Simulation summary

## intermetallic IrRh₃ (I4/mmm), Au-on-Rh substitution (AuRh) (site 1 of 2), substitution level 1/24
r2SCAN+rVV10 results
remark: doubtful
substitution energy: 0.75 eV

## intermetallic La₈AgGa₂ (C2/m)
vdW-DF2 results
remark: doubtful: it includes the strain energy of another functional's geometry
ΔEf: -0.18 eV/atom

## rocksalt lutetium monosulfide
optB88-vdW results
DOS within ~0.4 eV of EF: 0.387 states/eV per atom

## intermetallic Hf₂Pt₉Ga (P4/mmm), neutral Hf-site vacancy (VHf), 24-atom supercell, elemental reference states
MACE-MPA-0 (machine-learned potential) results
energy of formation: 5.17 eV